Sr<sub>4</sub>HfZrTi<sub>2</sub>O<sub>12</sub> (I4/mmm, no. 139) was studied in DFT-LDA (remark: doubtful: it includes the strain energy of another functional's geometry), where its mixing enthalpy with respect to P4/mmm Sr<sub>2</sub>HfTiO<sub>6</sub> and P4/mmm Sr<sub>2</sub>ZrTiO<sub>6</sub> equals 0.049 meV atom⁻¹.